Simulation summary

With PBEsol ΔSCF on r2SCAN geometries, we obtain for a germanium–nitrogen defect pair (Ge_Zr–N_O) in monoclinic zirconium oxide in P2_1/c, No. 14 (charge +1, on the O site with 3 Zr at 2.05 to 2.16 Å, atom: Zr with 6 O at 2.03 to 2.30 Å and 1 N at 2.26 Å, 2.3 Å from the defect) (remark: such values missed their lab check, which had only other elements) a Zr 3d core-level shift relative to the perfect crystal of 0.11 eV.
Calculations on Ge-doped monoclinic Hf0.25Zr0.75O2 (P21/c) with 3.12% of cation sites substituted (fully relaxed, single Zr24Hf7GeO64 SQS) with PBEsol (remark: not checked against measurements) yield an energy referenced to the polar Pca21 structure of -51.1 meV per formula unit.
Calculations on an In adatom on Zn(0001) with transition-state theory on r2SCAN+rVV10 (remark: this method missed its lab check on barriers; only a scale, as the barrier is under 3 kT) yield a Γ_hop per path in the easiest direction at 25 °C of 4.6e+11 s⁻¹, a Γ_hop per path in the easiest direction at 100 °C of 5.1e+11 s⁻¹, a Γ_hop per path in the easiest direction at 250 °C of 5.7e+11 s⁻¹ and a Γ_hop per path in the easiest direction at 400 °C of 6.1e+11 s⁻¹.
With r2SCAN, we obtain for a carbon–tin defect pair (C_P–Sn_In) in zinc-blende indium(III) phosphide (lowest-energy configuration for each charge state) an algebraically smallest eigenvalue of Pij, the elastic dipole tensor, in the 0 charge state (positive if the crystal expands) of -10.1 eV, a second-largest principal component of the elastic dipole tensor for charge state 0 (positive if the defect expands the lattice) of -9.5 eV and a highest principal component of the elastic dipole tensor, P_max (charge state 0, positive for expansion of the host) of -9.5 eV.
Calculations on an O atom (bonded to 3 In and 1 Zn; 2.63 Å from the defect) at interstitial H (charge +1; as a hydroxyl; nearest metals Zn at 2.3 Å, In at 2.4 Å, In at 2.4 Å, In at 2.6 Å and In at 3.7 Å) in amorphous In-Zn mixed oxide with a molar In-to-Zn ratio of 5:1 with LAK on r2SCAN geometries (remark: such values missed their lab check; a learned potential made the glass) yield a ¹⁷O quadrupolar coupling constant C_Q of 2.67 MHz.
Calculations on a phosphorus-on-oxygen substitution in β-gallia in C2/m, No. 12 (at the O site with 3 Ga neighbors (average distance 1.91 Å), spin moment 1 μB in the +2 charge state and 0 μB in the +1 charge state, with the +1 charge state in a metastable structure) with DD-r2SCAN (remark: one charge is never the lowest (negative U); such values missed their lab check) yield a vertical emission energy for radiative electron capture at charge state +2 of 1.39 eV and an E_opt (vertical), electron photoionization to the conduction band from charge +1 of 3.90 eV.
Calculations on the aqueous cleavage of the Ge-Ge bond of GeH(GeH3)(OH)-GeH3 (a cluster model of germanium) by water (helped by H3PO4) (3 further explicit waters, etchant at 1 mol/L, direct path with no adduct) with PBE0-D3(BJ)/SMD//B3LYP-D4 (remark: this method missed its lab check; the change with temperature is unreliable; ωB97M-V's barriers for Ge and SiGe are far above those from measured etch rates) yield a log10 of the per-bond transition state theory rate in s⁻¹ at 80 °C in 1 M etchant of -10.3 and a log10 of the per-bond transition state theory rate in s⁻¹ at 160 °C in 1 M etchant of -7.9.
With optB86b-vdW on r2SCAN geometries, we obtain for vacancy-assisted iridium migration in TiB2 (titanium diboride) in P6/mmm, No. 191 (substitutional on the Ti site, paired with a Ti vacancy, chemical potentials limited by the elemental phases or spontaneous vacancy formation, competing compounds neglected) (remark: the same calculation in r2SCAN missed its lab check; may not be converged with the cell's size; diffusion in real samples may be far faster) an activation energy of diffusion with equilibrium vacancies, Ti-rich of 9.94 eV and an activation energy of diffusion with equilibrium vacancies, B-rich of 6.65 eV.
With r2SCAN with HSE06 band edges, we obtain for a lead-on-zirconium substitution in ZrSiO4 (zirconium orthosilicate) in I4_1/amd, No. 141 (remark: may be too deep; a charge may not be stable) a ZPL energy for hole capture by the -1 charge state of 3.52 eV, a relaxation energy for hole capture in charge state -1 of 1.02 eV, a mean phonon energy Eph for capture of a hole by the -1 charge state of 77 meV, a Huang–Rhys factor (lower bound) for hole capture in the -1 charge state of 13.3, a ΔEb (classical, nonradiative hole capture, q = -1) of 1.52 eV and an emission bandwidth at 300 K for hole capture by a center of charge -1 of 0.70 eV.
With ωB97M-V/SMD//B3LYP-D4, we obtain for acid hydrolysis of the Si–O bond in the SiO2 cluster model SiF3-OSiH3 by aqueous H3O⁺ (microsolvated by 6 extra waters, 1 mol/L etchant, associative route) (remark: this method missed its lab check; in ωB97M-V/SMD it lies below a neighboring minimum, so is no barrier from that side; probably too high, as the hydronium must stay beside the bond) a relative free energy of the second transition structure (H transfer) at 25 °C, with the sum of the isolated reactants set to zero of 23.0 kJ mol⁻¹.
With r2SCAN, we obtain for Al in fcc Ir: grain-boundary diffusion, Σ9 (221)[1-10] symmetric tilt (remark: this method missed its lab check) an energy of substitutional Al relative to the lowest-energy Al configuration there of 0.00 eV, a substitutional aluminum–iridium vacancy pair energy relative to the most stable aluminum state there of 1.23 eV and an energy penalty for Al as an interstitial or interstitialcy relative to its most stable state there of 1.22 eV.
Calculations on an O atom (bonded to 1 In and 4 Zn; to 1 In and 3 Zn without the defect; 2.85 Å from the defect) at an O vacancy (charge +2; the missing O was bonded to 1 In and 3 Zn; nearest metals Zn at 1.9 Å, Zn at 2.3 Å, In at 2.3 Å, Zn at 2.6 Å and Zn at 2.9 Å) in amorphous In-Zn mixed oxide with a molar In-to-Zn ratio of 1:2 with HSE06 on r2SCAN geometries (remark: such values missed their lab check; a learned potential made the glass; the sign means little, as η is near 1) yield a ¹⁷O quadrupolar coupling constant C_Q of 2.54 MHz.
Calculations on an added Ru atom in a-WO3 (q = +3 e, Fermi level in mid-gap, arithmetic mean over the global-minimum sites of the cells) with r2SCAN (remark: not checked against measurements; a learned potential made the glass; the glass settled further in some cells) yield a solution energy relative to bulk Ru of -1.59 eV and an E_sol (ref. free Ru atom) of -7.86 eV.
With DD-RSH-CAM, we obtain for a cadmium-on-boron substitution in Al7BN8 in Cm, No. 8 (ordered alloy) (remark: a charge may not be stable; the carriers may be the host's own; a further charge may be stable; this method missed its lab check) a lowest thermodynamically stable charge state of -3 e.
Calculations on AlCl4 adsorbed on the ZrAl3(110) surface, D0₂₃ structure, Al-terminated with RPBE//rev-vdW-DF2 (remark: the same calculation in rev-vdW-DF2 missed its lab check) yield a formation energy w.r.t. Al(s) + HCl(g) + H2(g) of -5.22 eV.
Calculations on a Ga atom (bonded to 4 O; 2.39 Å from the defect) at an O vacancy holding one H (charge +1; as H on metal; the missing O was bonded to 2 Ga and 2 Zn; nearest metals Zn at 1.8 Å, Ga at 1.9 Å, Ga at 2.4 Å, Zn at 2.4 Å and Ga at 3.5 Å) in a-In–Ga–Zn–O with cation ratio In:Ga:Zn = 1:3:6 with r2SCAN (remark: such values missed their lab check; a learned potential made the glass; the sign means little, as η is near 1) yield a ⁷¹Ga quadrupole coupling C_Q (eQV_zz/h) of -25.5 MHz and a quadrupolar asymmetry of 0.90.
Calculations on Cu on Ga's site in zinc-blende GaP in F-43m (charge -2, atom: P with 1 Cu at 2.27 Å and 3 Ga at 2.32 Å, 2.3 Å from the defect) with r2SCAN yield a net Bader charge on P in the ground state of -0.72 e and a shift in the QTAIM atomic charge of P from its value in the defect-free crystal of 0.08 e.
Calculations on the reaction Te-O + NH3 → Te-NH2 + H-O of one molecule with one Te-O bond in amorphous TeO2 network (for one representative 1.99 Å Te–O bond, attacked Te coordinated by 4 O, leaving O by 2 Te, Te–O–Te angle 123°) with r2SCAN on r2SCAN+rVV10 geometries (remark: barely checked against measurements; a learned potential made the glass; probably about 0.2 eV too low, to judge by coupled cluster on molecules; the attacked bond doesn't fully break) yield an E(TS) − E(free molecule) − E(empty glass) of 1.94 eV.
With r2SCAN, we obtain for an O atom (bonded to 1 In and 2 Ga; 2.75 Å from the defect) at interstitial H (charge +1; as a hydroxyl; nearest metals In at 2.4 Å, In at 2.4 Å, In at 3.0 Å, Ga at 3.1 Å and Ga at 3.1 Å) in amorphous In-Ga mixed oxide with a molar In-to-Ga ratio of 2:1 (remark: not checked against measurements; a learned potential made the glass; without the cell's charged background, about 0.2 eV higher per unit of positive charge; with the core hole its sign may differ) an initial-state O 1s core-level binding energy shift relative to the O average in the defect-free film of 0.02 eV and an initial-state oxygen 1s core-electron binding energy minus that of the same atom without the defect of -0.31 eV.
Calculations on an added Ir atom in a-La2O3 (defect charge +1, ensemble average over cells) with r2SCAN+rVV10 on r2SCAN geometries (remark: not checked against measurements; a learned potential made the glass; the glass settles at the lowest site, which raises the barrier) yield a diffusion barrier for 10 Å of travel starting at the global-minimum site of 4.13 eV.
Calculations on a boron–beryllium defect pair (B_C–Be_Si) in 4H-silicon carbide (4H polytype, charge -1, on the C site with 4 Si at 1.89 Å and the Si site with 4 C at 1.89 to 1.90 Å, atom: Si with 3 C at 1.87 to 1.91 Å and 1 B at 1.92 Å, 1.9 Å from the defect) with PBEsol ΔSCF on r2SCAN geometries (remark: such values missed their lab check; the frozen core may make Si's shifts 10 to 20% too large) yield a Si 2p XPS chemical shift vs. the equivalent site in the defect-free crystal of -0.94 eV and a Si 2p binding energy minus its site-averaged value in the defect-free lattice of -0.96 eV.
Calculations on an O atom (bonded to 1 In and 3 Zn; 2.98 Å from the defect) at an O vacancy (charge +2; the missing O was bonded to 4 In; nearest metals In at 2.2 Å, In at 2.3 Å, In at 2.4 Å, In at 2.8 Å and Zn at 3.2 Å) in amorphous In-Zn mixed oxide with a molar In-to-Zn ratio of 1:1 with r2SCAN (remark: such values missed their lab check; a learned potential made the glass) yield a ¹⁷O quadrupolar coupling constant C_Q of -0.98 MHz and a quadrupolar asymmetry of 0.61.
With r2SCAN, we obtain for an O atom (bonded to 1 In and 2 Ga; 2.30 Å from the defect) at interstitial H (charge -1; as a hydroxyl; nearest metals Zn at 2.4 Å, Zn at 2.5 Å, Ga at 2.9 Å, Ga at 3.2 Å and In at 3.3 Å) in amorphous In-Ga-Zn oxide (In:Ga:Zn = 3:1:2) (remark: not checked against measurements; a learned potential made the glass; it may ionize in a larger cell; metals trap two of the electrons, and in HSE06 such forms are almost never as stable as charge +1; includes a lasting rearrangement of the glass; without the cell's charged background, about 0.2 eV higher per unit of positive charge; with the core hole its sign may differ) an initial-state O 1s core-level binding energy shift relative to the O average in the defect-free film of -0.24 eV and an initial-state oxygen 1s core-electron binding energy minus that of the same atom without the defect of -0.35 eV.
Calculations on WS2 6-layer stack, stacking order AbA CaC AbA CaC AbA BcB (bottom to top) (stacking notation starts at the bottom, capitals mark anions) with LDA (remark: not checked against measurements) yield a vacuum-aligned VBM (upper-side vacuum) of -5.369 eV and a vacuum-aligned CBM (top-side vacuum reference) of -4.440 eV.